Calculated properties

| compound | system | theory | remark | result |
|---|---|---|---|---|
| amorphous InGaZnO4 (cooled at 270 K/ps) | O atom (bonded to 1 In and 2 Ga; 3.45 Å from the defect) at an O vacancy (charge 0; the missing O was bonded to 1 In, 1 Ga and 2 Zn; nearest metals Ga at 1.7 Å, In at 1.8 Å, Zn at 2.5 Å, Zn at 2.6 Å and Ga at 3.4 Å) | LAK on r2SCAN geometries | such values missed their lab check; a learned potential made the glass | C_Q(¹⁷O) 4.57 MHz |
| amorphous mixed oxide of indium, gallium and zinc in the atomic proportions 3:1:2 | O atom (bonded to 2 In, 1 Ga and 1 Zn; 3.80 Å from the defect) at interstitial H (charge -1; as a hydroxyl; nearest metals In at 2.6 Å, In at 2.6 Å, Ga at 2.7 Å, Zn at 2.8 Å and In at 3.1 Å) | HSE06 on r2SCAN geometries | such values missed their lab check; a learned potential made the glass; it may ionize in a larger cell; metals trap two of the electrons, and in HSE06 such forms are almost never as stable as charge +1 | C_Q(¹⁷O) 3.98 MHz |
| amorphous Ga-Zn-O with Ga:Zn = 2:1 | O atom (bonded to 2 Ga and 1 Zn at 1.81 to 2.05 Å), quenched structure 2, no defects | LAK on r2SCAN geometries | such values missed their lab check; a learned potential made the glass | C_Q(¹⁷O) -4.73 MHz |
| amorphous Ga-Zn-O with Ga:Zn = 1:5 | O atom (neighbours Ga at 1.90 Å (which has 3 O), Zn at 2.00 Å (4 O), Zn at 2.00 Å (4 O), Zn at 2.03 Å (4 O); 2.86 Å from the defect) at an O vacancy holding one H (charge -1; as H on metal; the missing O was bonded to 1 Ga and 2 Zn; nearest metals Zn at 1.8 Å, Zn at 2.1 Å, Zn at 2.7 Å, Zn at 2.7 Å and Ga at 2.9 Å) | LAK on r2SCAN geometries | such values missed their lab check; a learned potential made the glass; metals trap two of the electrons, and in HSE06 such forms are almost never as stable as charge +1 | C_Q(¹⁷O) -2.76 MHz; EFG asymmetry parameter η 0.55 |
| amorphous mixed oxide of indium, gallium and zinc in the atomic proportions 2:1:1 | O atom (bonded to 2 In and 1 Ga; 3.38 Å from the defect) at interstitial H (charge -1; as H on metal; nearest metals In at 1.9 Å, In at 1.9 Å, In at 2.9 Å, Zn at 3.3 Å and Ga at 3.4 Å) | HSE06 on r2SCAN geometries | such values missed their lab check; a learned potential made the glass; usually not the lowest form at this charge | C_Q(¹⁷O) 3.44 MHz |
| amorphous In-Ga-Zn oxide (In:Ga:Zn = 5:1:3) | O atom (bonded to 3 In at 2.10 to 2.15 Å), defect-free, quenched sample 1 | LAK on r2SCAN geometries | such values missed their lab check; a learned potential made the glass | C_Q(¹⁷O) 3.41 MHz |
| amorphous In-Ga-Zn oxide (In:Ga:Zn = 2:1:2) | O atom (bonded to 3 In and 1 Ga; 3.16 Å from the defect) at an O vacancy holding one H (charge -1; as H on metal; the missing O was bonded to 3 In and 1 Ga; nearest metals Ga at 1.6 Å, In at 2.2 Å, In at 2.4 Å, In at 2.5 Å and Ga at 3.4 Å) | LAK on r2SCAN geometries | such values missed their lab check; a learned potential made the glass; it may ionize in a larger cell; metals trap two of the electrons, and in HSE06 such forms are almost never as stable as charge +1; includes a lasting rearrangement of the glass | C_Q(¹⁷O) -2.45 MHz |
| amorphous In-Ga-Zn oxide (In:Ga:Zn = 1:2:1) | O atom (bonded to 2 In and 2 Ga; to 2 In and 1 Ga without the defect; 2.62 Å from the defect) at an O vacancy holding one H (charge -1; as H on metal; the missing O was bonded to 2 In and 1 Ga; nearest metals Ga at 1.6 Å, In at 1.9 Å, In at 2.3 Å, In at 3.2 Å and Zn at 3.3 Å) | LAK on r2SCAN geometries | such values missed their lab check; a learned potential made the glass; metals trap two of the electrons, and in HSE06 such forms are almost never as stable as charge +1 | C_Q(¹⁷O) -3.56 MHz |